crystal	space group	case	theory	remark	result
boron nitride	F-43m	Fe substituting for B, 1 in every 27 substituted	WC	-	total spin magnetic moment of the cell 4.946 Bohr magnetons; maximum local spin moment 3.429 Bohr magnetons
Nb6InS8	P3	neutral S-on-Nb antisite (site 1 of 2), 30-atom simulation cell, with respect to the elemental phases	r2SCAN+SOC	doubtful: it includes the strain energy of another functional's geometry	formation energy E_f 3.51 eV
HfRhAs	-	(10-10) film, about 11 Å thick (on the ordered crystal's own axes), with Ti for the outermost Hf	DFT-HSE06	-	computed energy band gap 0.00 eV
SrNiGe3	I4mm	-	PET-OMat-S (machine-learned potential)	-	Hill-averaged shear modulus GH 35.08 GPa; Young's modulus (Voigt–Reuss–Hill average) 90.63 GPa; second-order elastic constant C11 107.7 GPa; second-order elastic constant C12 56.24 GPa; second-order elastic constant C13 51.48 GPa; second-order elastic constant C33 119.2 GPa
La4RhPd	P4/mcc	-	DFT-PBEsol	-	density of electronic states g(E) within roughly 0.4 eV on either side of the Fermi level 1.237 states/eV per atom
TaNbWSi6	Fmm2	(100) facet, thickness t = 4.6 Å	HSE03	doubtful: it includes the strain energy of another functional's geometry	specific surface energy 2.21 J m⁻²
ordered In0.5Ga0.5N	-	thin film exposing the (100) face, ~8 Å thick ({11-20} of the parent hexagonal lattice)	DFT-HSE06	-	computed direct gap Eg,dir 1.722 eV
YScPd2Ga2	P-3m1	-	DFT-PBEsol	-	ΔEf -0.90 eV/atom
Zr2PtPdGa2	Amm2	-	PBEsol+DMFT	-	maximum PM-phase persistent d-shell moment 0.013 Bohr magnetons; largest equal-time local magnetic moment of any d shell 0.797 Bohr magnetons; quasiparticle mass enhancement 1.004
GaAlP2	C2	In substituting for Ga (site 3 of 3), 1 in 9	r2SCAN+rVV10	-	energy of substitution 0.46 eV
HfZr6C2N5	Imm2	O substituting for C (next to 2 Hf and 4 Zr), 1 in every 4 substituted	DFT-r2SCAN	-	energy of substitution -2.98 eV
MoPt5Cu4	P4/mmm	-	DFT-PBEsol	-	density of electronic states g(E) within roughly 0.4 eV on either side of the Fermi level 0.848 states/eV per atom
Rh3Sn	I4/mmm	-	SevenNet-l3i5 (machine-learned potential)	-	V/N 15.7 Å³/atom
Zr3Ta5C8	Cm	neutral Ta monovacancy (site 4 of 5), simulation box of 48 atoms	DFT-HSE06	-	density of electronic states g(E) within roughly 0.4 eV on either side of the Fermi level 0.205 states/eV per atom
Co2Pt2Cu3	C2/m	(001) facet, thickness t = 11.9 Å	DFT-r2SCAN	-	density of electronic states g(E) within roughly 0.2 eV on either side of the Fermi level 0.635 states/eV per atom; spin polarization near the Fermi level -51.28 %; maximum local spin moment 2.136 Bohr magnetons
Y3Pt2Cd4	C2/m	-	DFT-r2SCAN	-	ΔEf -0.74 eV/atom
Al2B2P3As	P3m1	(11-20) facet, thickness t = 5.3 Å	DFT-r2SCAN	-	IP 5.10 eV
Mo2Zn	-	thin film exposing the (10-10) face, roughly 12 Å in thickness, a {211} face of the cubic parent, outermost molybdenum substituted with niobium	DFT-HSE06	-	E_vac − EF 3.52 eV
NiAu	-	thin film exposing the (001) face, ~14 Å thick	PBEsol+DMFT	-	maximum PM-phase persistent d-shell moment 0.416 Bohr magnetons; largest equal-time local magnetic moment of any d shell 1.027 Bohr magnetons; quasiparticle mass enhancement 2.665
Ti2WGe2	P4/mbm	neutral N interstitial, 30-atom cell, from the pure elements	r2SCAN+SOC	doubtful: it includes the strain energy of another functional's geometry	formation energy E_f -0.71 eV
CaIr2In7	I4/mmm	-	DFT-HSE06	doubtful: it includes the strain energy of another functional's geometry	ΔEf -0.33 eV/atom
HfZn3Ga3	R-3m	-	DFT-PBEsol	-	density of electronic states g(E) within roughly 0.4 eV on either side of the Fermi level 0.289 states/eV per atom; Hill-averaged shear modulus GH 50.79 GPa; Young's modulus (Voigt–Reuss–Hill average) 127.9 GPa; second-order elastic constant C11 188.4 GPa; second-order elastic constant C12 57.12 GPa; second-order elastic constant C13 39.49 GPa
Au3Al2	R-3m	neutral Al-on-Au antisite (12-fold site), 35-atom cell, Au-rich	MACE-MPA-0 (machine-learned potential)	-	formation energy E_f 0.76 eV
Y4Ir7Ge6	Im-3m	-	HISS	-	density of electronic states g(E) within roughly 0.4 eV on either side of the Fermi level 0.275 states/eV per atom